W4VGd3Na2O20 (I-4)
functional: r2SCAN meta-GGA
remark: the magnetic order is undecided
largest atom-resolved magnetic moment: 6.89 μB
saturation magnetic polarisation Js: 0.21 T
magnetic energy difference ΔE = E_other − EFM (lowest-energy other order): 0.0 meV per magnetic atom

CoThSi (P63/mmc)
functional: r2SCAN meta-GGA
largest atom-resolved magnetic moment: 0.80 μB
saturation magnetic polarisation Js: 0.13 T
abs(P(EF)): 31 %
magnetic energy difference ΔE = E_other − EFM (lowest-energy other order): 5 meV per magnetic atom

Zn2Be5Cu2Ni5 (Pmm2)
functional: r2SCAN meta-GGA
remark: the magnetic order is undecided
largest atom-resolved magnetic moment: 0.12 μB
saturation magnetic polarisation Js: 0.01 T
abs(P(EF)): 2 %
magnetic energy difference ΔE = E_other − EFM (lowest-energy other order): 0.0 meV per magnetic atom

V4Mn3Al (R3m)
functional: r2SCAN meta-GGA
largest atom-resolved magnetic moment: 2.73 μB
saturation magnetic polarisation Js: 0.39 T
abs(P(EF)): 1 %

HgLiRb2F6 (Fm-3m)
functional: r2SCAN meta-GGA
largest atom-resolved magnetic moment: 0.29 μB
saturation magnetic polarisation Js: 0.08 T
abs(P(EF)): 100 %
magnetic energy difference ΔE = E_other − EFM (lowest-energy other order): 17 meV per magnetic atom

NiSb2O4 (P42/mbc)
functional: r2SCAN+U
largest atom-resolved magnetic moment: 1.70 μB
saturation magnetic polarisation Js: 0.00 T
magnetic energy difference ΔE = E_other − EFM (lowest-energy other order): -6 meV per magnetic atom

VTi3Pb4O12 (I4mm)
functional: r2SCAN meta-GGA
remark: the magnetic order is undecided
largest atom-resolved magnetic moment: 0.68 μB
saturation magnetic polarisation Js: 0.00 T
magnetic energy difference ΔE = E_other − EFM (lowest-energy other order): 0.0 meV per magnetic atom

perovskite VMnO3 (Pnma)
functional: r2SCAN meta-GGA
remark: the magnetic order is undecided
largest atom-resolved magnetic moment: 4.01 μB
saturation magnetic polarisation Js: 1.43 T
abs(P(EF)): 100 %
magnetic energy difference ΔE = E_other − EFM (lowest-energy other order): 1 meV per magnetic atom

orthorhombic perovskite CoCaO3 (Pnma)
functional: r2SCAN meta-GGA
largest atom-resolved magnetic moment: 2.06 μB
saturation magnetic polarisation Js: 0.00 T
abs(P(EF)): 0.00 %
magnetic energy difference ΔE = E_other − EFM (lowest-energy other order): -16 meV per magnetic atom

Fe4N (I4/mmm)
functional: r2SCAN meta-GGA
largest atom-resolved magnetic moment: 2.79 μB
saturation magnetic polarisation Js: 2.38 T
abs(P(EF)): 86 %
magnetic energy difference ΔE = E_other − EFM (lowest-energy other order): 253 meV per magnetic atom
observed: Fe4N (Pm-3m): ordered moment 3 μB (for Fe, corner site, approximate), saturation magnetisation 1.74 T (298 K)

CuAgF5 (C2/c)
functional: r2SCAN meta-GGA
largest atom-resolved magnetic moment: 1.07 μB
saturation magnetic polarisation Js: 0.00 T

Co2MnZrAs2 (I-42d)
functional: r2SCAN meta-GGA
largest atom-resolved magnetic moment: 3.66 μB
saturation magnetic polarisation Js: 0.38 T
abs(P(EF)): 100 %
magnetic energy difference ΔE = E_other − EFM (lowest-energy other order): 50 meV per magnetic atom